DFT results

## Ge$_{3}$Pt$_{2}$Zn in Pn-3m
GGA-PBEsol results
average volume per atom: 17.5 Å^3/atom

## MgRh$_{2}$Tl in Fm-3m
GGA-PBEsol results
ρ(300 K) for 8 nm × 8 nm wire: 24.2 μΩ cm